Computed values

Q: What does GGA-PBEsol give for InGaNSb (space group R3m) (remark: doubtful)?
A: The Fermi velocity averaged over the Fermi surface is 4.463 10⁵ m/s.

Q: What does vdW-DF give for LiCaN (space group Pnma) (-2% biaxial strain in the (001) plane)?
A: The strain energy per atom is 5.258 meV per atom and the half-trace of the in-plane stress tensor (compression negative) is -2.856 GPa.